DFT results

crystal & space group & case & theory & remark & lowest optical phonon at the zone centre (negative if imaginary) [cm⁻¹] \\
\hline
Hg6STe5 & P-4m2, #115 & - & Stillinger-Weber (force field) & - & 25.61 \\
InGaAlP3 & Pmm2, #25 & - & PET-OMat-S (machine-learned potential) & - & 53.67 \\
PbSe & - & sheet, +2.4% biaxial strain in its plane & GFN1-xTB (tight binding) & - & -45.91 \\
KAlTi2O6 & Pmm2, #25 & - & SevenNet-0 (machine-learned potential) & doubtful: it relaxed to a cell whose proportions differ from the given one's by over 8% & 104.2 \\